Computed values

Compound	Space group	System	Functional	Calculated gap between filled and empty levels [eV]
cubic Mg2Ge	-	In_{Ge} defect, substituted fraction x = 1/16	DFT-PBEsol	0.000
Al1 Ga1 N1 P1	R3m, #160	Si_{P} defect, substituted fraction x = 1/7	HSE06+D4	0.000